First-principles data

AuCu$_4$InSn$_2$ (space group Pmm2) by r2SCAN+SOC (remark: doubtful: it includes the strain energy of another functional's geometry) → energy of mixing from AuCu4Sn3 and AuCu4In3 in the Pmm2 structure 4.747 meV/atom